{"formula": "Ca2NiCu", "sg": "Amm2, No. 38", "xc": "r2SCAN", "magnitude of C_Q(Cu) [MHz]": 15.7, "highest pure quadrupole resonance frequency of copper [MHz]": 8.93}
{"formula": "KMoO3(IO3)", "sg": "P21/c, No. 14", "xc": "r2SCAN", "magnitude of C_Q(Mo) [MHz]": 3.48, "highest pure quadrupole resonance frequency of molybdenum [MHz]": 1.03, "EFG tensor eigenvalue V_zz for I [×10²¹ V/m²]": -55.8, "η_Q(I)": 0.25, "magnitude of C_Q(I) [MHz]": 927, "highest pure quadrupole resonance frequency of iodine [MHz]": 275}
{"formula": "C6H6N2O2", "sg": "P21/c, No. 14", "xc": "r²SCAN+rVV10", "magnitude of C_Q(N) [MHz]": 2.16, "highest pure quadrupole resonance frequency of nitrogen [MHz]": 1.89}
{"formula": "La2InGaO6", "sg": "P21/c, No. 14", "xc": "r2SCAN", "magnitude of C_Q(In) [MHz]": 23.8, "highest pure quadrupole resonance frequency of indium [MHz]": 3.66, "EFG tensor eigenvalue V_zz for Ga [×10²¹ V/m²]": -0.93, "η_Q(Ga)": 0.45, "magnitude of C_Q(Ga) [MHz]": 3.84, "highest pure quadrupole resonance frequency of gallium [MHz]": 1.98}
{"formula": "C6H15BrN3NaO3", "sg": "P31c", "xc": "r²SCAN+rVV10", "magnitude of C_Q(O) [MHz]": 10.2, "highest pure quadrupole resonance frequency of oxygen [MHz]": 2.72, "EFG tensor eigenvalue V_zz for N [×10²¹ V/m²]": -8.88, "η_Q(N)": 0.24, "magnitude of C_Q(N) [MHz]": 4.39, "highest pure quadrupole resonance frequency of nitrogen [MHz]": 3.55}
{"formula": "YFe2Ga2B", "sg": "P4/mmm, No. 123", "xc": "r2SCAN", "magnitude of C_Q(Ga) [MHz]": 1.17, "highest pure quadrupole resonance frequency of gallium [MHz]": 0.614, "EFG tensor eigenvalue V_zz for B [×10²¹ V/m²]": 1.30, "η_Q(B)": 0.00, "magnitude of C_Q(B) [MHz]": 1.28, "highest pure quadrupole resonance frequency of boron [MHz]": 0.640}
{"formula": "Mg3NiAg2In3", "sg": "P-62m, No. 189", "xc": "r2SCAN", "magnitude of C_Q(In) [MHz]": 102, "highest pure quadrupole resonance frequency of indium [MHz]": 16.5}
{"formula": "vanadyl arsenate (VO(AsO4))", "sg": "Cc, No. 9", "xc": "r2SCAN", "magnitude of C_Q(As) [MHz]": 25.2, "highest pure quadrupole resonance frequency of arsenic [MHz]": 13.8}
{"formula": "NbRhGa", "sg": "P-62m, No. 189", "xc": "r2SCAN", "magnitude of C_Q(Ga) [MHz]": 27.7, "highest pure quadrupole resonance frequency of gallium [MHz]": 14.0}
{"formula": "VRu2Rh8", "sg": "C2/m, No. 12", "xc": "r2SCAN", "magnitude of C_Q(Ru) [MHz]": 17.4, "highest pure quadrupole resonance frequency of ruthenium [MHz]": 4.99}
{"formula": "YAgZn4", "sg": "P6/mmm, No. 191", "xc": "r2SCAN", "magnitude of C_Q(Zn) [MHz]": 11.7, "highest pure quadrupole resonance frequency of zinc [MHz]": 3.52}
{"formula": "TiCu6Zn", "sg": "C2/m, No. 12", "xc": "r2SCAN", "magnitude of C_Q(Zn) [MHz]": 5.30, "highest pure quadrupole resonance frequency of zinc [MHz]": 1.47}
{"formula": "Hf2Ga2Al", "sg": "Fdd2, No. 43", "xc": "r2SCAN", "magnitude of C_Q(Ga) [MHz]": 28.5, "highest pure quadrupole resonance frequency of gallium [MHz]": 14.9, "EFG tensor eigenvalue V_zz for Al [×10²¹ V/m²]": 1.00, "η_Q(Al)": 0.64, "magnitude of C_Q(Al) [MHz]": 3.55, "highest pure quadrupole resonance frequency of aluminum [MHz]": 0.998}
{"formula": "Hf2TiIrAu2Al3", "sg": "Amm2, No. 38", "xc": "r2SCAN", "magnitude of C_Q(Ti) [MHz]": 12.3, "highest pure quadrupole resonance frequency of titanium [MHz]": 2.55}
{"formula": "La2Sc2Si2N", "sg": "I4/mmm, No. 139", "xc": "r2SCAN", "magnitude of C_Q(Sc) [MHz]": 41.9, "highest pure quadrupole resonance frequency of scandium [MHz]": 8.96, "EFG tensor eigenvalue V_zz for Si [×10²¹ V/m²]": -0.07, "η_Q(Si)": 0.00, "EFG tensor eigenvalue V_zz for N [×10²¹ V/m²]": 1.79, "η_Q(N)": 0.00}
{"formula": "MnAl2I2Br6", "sg": "C2/m, No. 12", "xc": "r²SCAN+U+rVV10", "magnitude of C_Q(Al) [MHz]": 4.41, "highest pure quadrupole resonance frequency of aluminum [MHz]": 1.27, "EFG tensor eigenvalue V_zz for I [×10²¹ V/m²]": 51.0, "η_Q(I)": 0.06, "magnitude of C_Q(I) [MHz]": 848, "highest pure quadrupole resonance frequency of iodine [MHz]": 254}
{"formula": "CaCoRuO6", "sg": "P312", "xc": "r²SCAN+U", "magnitude of C_Q(Co) [MHz]": 3.60, "highest pure quadrupole resonance frequency of cobalt [MHz]": 0.762, "EFG tensor eigenvalue V_zz for Ru [×10²¹ V/m²]": -7.96, "η_Q(Ru)": 0.08, "magnitude of C_Q(Ru) [MHz]": 88.6, "highest pure quadrupole resonance frequency of ruthenium [MHz]": 26.5}
{"formula": "Cu2HgGeTeSe3", "sg": "Cm, No. 8", "xc": "r²SCAN+rVV10", "magnitude of C_Q(Ge) [MHz]": 5.61, "highest pure quadrupole resonance frequency of germanium [MHz]": 0.925, "EFG tensor eigenvalue V_zz for Te [×10²¹ V/m²]": 40.7, "η_Q(Te)": 0.80}
{"formula": "Sc2ZrRu3Ge3", "sg": "Amm2, No. 38", "xc": "r2SCAN", "magnitude of C_Q(Zr) [MHz]": 9.81, "highest pure quadrupole resonance frequency of zirconium [MHz]": 2.88}
{"formula": "CaCuScSeS2", "sg": "Cmcm, No. 63", "xc": "r2SCAN", "magnitude of C_Q(Cu) [MHz]": 11.9, "highest pure quadrupole resonance frequency of copper [MHz]": 6.11, "EFG tensor eigenvalue V_zz for Sc [×10²¹ V/m²]": 1.56, "η_Q(Sc)": 0.29, "magnitude of C_Q(Sc) [MHz]": 8.30, "highest pure quadrupole resonance frequency of scandium [MHz]": 1.76}
{"formula": "HfPd2Al5", "sg": "I4/mmm, No. 139", "xc": "r2SCAN", "magnitude of C_Q(Pd) [MHz]": 13.2, "highest pure quadrupole resonance frequency of palladium [MHz]": 3.97}
{"formula": "SrPuCl6", "sg": "R-3, No. 148", "xc": "r²SCAN+U", "magnitude of C_Q(Cl) [MHz]": 12.9, "highest pure quadrupole resonance frequency of chlorine [MHz]": 6.49}
{"formula": "K2ThBr4Cl2", "sg": "C2/m, No. 12", "xc": "r²SCAN+rVV10", "magnitude of C_Q(Th) [MHz]": 975, "highest pure quadrupole resonance frequency of thorium [MHz]": 276, "EFG tensor eigenvalue V_zz for Br [×10²¹ V/m²]": -3.40, "η_Q(Br)": 0.78, "magnitude of C_Q(Br) [MHz]": 25.3, "highest pure quadrupole resonance frequency of bromine [MHz]": 13.9}
{"formula": "LuCoC", "sg": "P42/mmc, No. 131", "xc": "r2SCAN", "magnitude of C_Q(Co) [MHz]": 120, "highest pure quadrupole resonance frequency of cobalt [MHz]": 25.6, "EFG tensor eigenvalue V_zz for C [×10²¹ V/m²]": -2.65, "η_Q(C)": 0.08}
{"formula": "CsPbI2Cl", "sg": "P4/mmm, No. 123", "xc": "r²SCAN+rVV10", "magnitude of C_Q(Cl) [MHz]": 18.9, "highest pure quadrupole resonance frequency of chlorine [MHz]": 9.47}
{"formula": "TiTaSi", "sg": "Fddd", "xc": "r2SCAN", "magnitude of C_Q(Ta) [MHz]": 354, "highest pure quadrupole resonance frequency of tantalum [MHz]": 69.5, "EFG tensor eigenvalue V_zz for Si [×10²¹ V/m²]": 4.06, "η_Q(Si)": 0.31}
{"formula": "C8H7NO3S", "sg": "P21/m, No. 11", "xc": "r²SCAN+rVV10", "magnitude of C_Q(S) [MHz]": 9.57, "highest pure quadrupole resonance frequency of sulfur [MHz]": 4.83}
{"formula": "C12H11ClO", "sg": "Cc", "xc": "r²SCAN+rVV10", "magnitude of C_Q(Cl) [MHz]": 66.9, "highest pure quadrupole resonance frequency of chlorine [MHz]": 33.5}
{"formula": "Sr2Ir4Sn3Sb", "sg": "P-4m2, No. 115", "xc": "r2SCAN", "magnitude of C_Q(Sb) [MHz]": 152, "highest pure quadrupole resonance frequency of antimony [MHz]": 45.5}
{"formula": "Mg3ZrZn4", "sg": "P4/mmm, No. 123", "xc": "r2SCAN", "magnitude of C_Q(Zn) [MHz]": 6.10, "highest pure quadrupole resonance frequency of zinc [MHz]": 1.64}
{"formula": "SrPd4BiAs2", "sg": "P4/mmm, No. 123", "xc": "r2SCAN", "magnitude of C_Q(Bi) [MHz]": 178, "highest pure quadrupole resonance frequency of bismuth [MHz]": 29.7, "EFG tensor eigenvalue V_zz for As [×10²¹ V/m²]": 14.4, "η_Q(As)": 0.00, "magnitude of C_Q(As) [MHz]": 108, "highest pure quadrupole resonance frequency of arsenic [MHz]": 54.1}
{"formula": "CuZn2In", "sg": "P21/m, No. 11", "xc": "r2SCAN", "magnitude of C_Q(Zn) [MHz]": 7.38, "highest pure quadrupole resonance frequency of zinc [MHz]": 2.02, "EFG tensor eigenvalue V_zz for In [×10²¹ V/m²]": 14.5, "η_Q(In)": 0.86, "magnitude of C_Q(In) [MHz]": 271, "highest pure quadrupole resonance frequency of indium [MHz]": 42.4}